[HSE] a Si vacancy near the interface of pseudomorphic Ge on Si(001), 0.7 Å into the Si from interface 1, at a site bonded to 2 Ge + 2 Si (remark: one site in one model; one charge is only metastable; a nearby site is lower; a lower state of another sort isn't counted; this method missed its lab check): vertical (Franck–Condon) transition level from charge state -1 to -2, above EV of Ge = 0.30 eV, E(q = -2, geometry of q = -1) − E(q = -2, relaxed geometry) = 0.13 eV, vertical (Franck–Condon) transition level from charge state -2 to -1, above EV of Ge = 0.04 eV, E(q = -1, geometry of q = -2) − E(q = -1, relaxed geometry) = 0.13 eV, ΔQ = (Σ mi ΔR_i²)^½ between charge states -1 and -2 = 2.9 amu^½ Å
[harmonic transition-state theory on RPBE//rev-vdW-DF2] the reaction TiF4* → TiF3* + F* on Al-terminated Al3Ti(110) precovered with 3.6 CH3CH(CH2)CH3 per nm², 1.4 nm² cell (remark: the saddle has no imaginary mode on a rigid slab; the layer rearranges into a higher form than its reference, and a lower one may exist; may be too fast, as any rise to the separated fragments isn't counted; the reactant is unbound in this method, so this means little): log10(k1/s⁻¹), forward step, T = 200 °C = 2.6, log10(k1/s⁻¹), forward step, T = 300 °C = 4.4, log10(k1/s⁻¹), forward step, T = 400 °C = 5.7
[PBEsol (partly with r²SCAN force constants) + T-matrix and Boltzmann transport] monoclinic hafnium oxide (P2_1/c, no. 14), N substitutional on O (NO), threefold O site, charge +4, 1 unpaired electron, N relaxed off the site, like an interstitial beside a vacancy, no free-carrier scattering, averaged over directions (remark: the same calculation in r2SCAN missed its lab check on dopants that give free carriers; the defect's scattering is probably a little low; leaves out scattering by the defect's spin or reorientation; the host's anharmonic force constants fit less well than usual): lattice thermal conductivity (LTC) with 1 × 10^17 defects/cm^3 at T = 300 K = 13.1 W m⁻¹ K⁻¹, 300 K lattice thermal conductivity at a defect density of 1E18 cm-3 = 13.1 W m⁻¹ K⁻¹, κ_lat(300 K) at a defect concentration of 1×10¹⁹ cm⁻³ = 12.5 W m⁻¹ K⁻¹, lattice thermal conductivity at 300 K for a defect concentration of 1 × 10²⁰ cm⁻³ = 9.53 W m⁻¹ K⁻¹, 300 K lattice thermal conductivity at a defect density of 1E21 cm-3 = 4.55 W m⁻¹ K⁻¹
[r²SCAN with half a core hole] amorphous In-Ga-Zn oxide (In:Ga:Zn = 1:4:1), O atom (neighbours Ga at 1.81 Å (which has 4 O), Ga at 1.94 Å (6 O), Ga at 1.98 Å (5 O)), defect-free, quenched sample 1, 1 eV broadening, energy scale calibrated to ZnO's measured peak (remark: not checked against measurements; a learned potential made the glass): peak absorption cross section at the oxygen K edge (1st peak out of 2) = 1.10 Mb, peak absorption cross section at the oxygen K edge (2nd peak out of 2) = 1.06 Mb
[PBE0-D3(BJ) on r²SCAN+rVV10 geometries] hydrogenated a-SiCN containing 21 atom % H (Si46N32C26H28 supercell), reaction Si-H + HCl → Si-Cl + H2 of one molecule with one Si-H bond, at one 1.49 Å bond picked as typical, with the attacked Si bonded to 1 H, 1 N and 2 C, and the leaving H to 1 Si (remark: barely checked against measurements; the glass is a bond-switching model; other bonds change too; this glass's gap and easiest reactions may be those of defects; probably about 0.2 eV too low, to judge by coupled cluster on molecules): transition-state energy relative to the gas-phase molecule and pristine glass = 1.24 eV, E_act with respect to the molecule's most favorable state next to the bond = 0.59 eV
[rev-vdW-DF2] splitting of surface-bound SiIOCH3 into surface-bound CH3O and SiI on the Si-terminated (210) face of HfSi (b shortest, a longest) (remark: this method missed its lab check): activation energy (Ea) relative to the adsorbed reactant state = 0.56 eV
[harmonic transition-state theory on optB88-vdW//rev-vdW-DF2] *HCOOH → *HCOO + *H on Mo(110) predosed with oxygen to 6.2 atoms nm⁻², 1.12 nm² cell (remark: the same calculation in rev-vdW-DF2 missed its lab check on clean surfaces' barriers; the barrier may be too high, as the path starts above the reactants' lowest state): log10(k1/s⁻¹), forward step, T = 200 °C = 9.7, log10(k1/s⁻¹), forward step, T = 300 °C = 10.6, log10(k1/s⁻¹), forward step, T = 400 °C = 11.2
[RPBE//rev-vdW-DF2] Cl transfer to the surface (Si2Cl6* → SiCl2SiCl3* + Cl*) on the Si-terminated NbSi2(10-12) slab with a preadsorbed Br layer of 5.2 atoms nm⁻², 1.53 nm² cell (remark: the surface itself rearranges; DFT didn't follow the whole path; the reactant is unbound in this method, so this means little): activation energy (Ea) relative to the adsorbed reactant state = 1.67 eV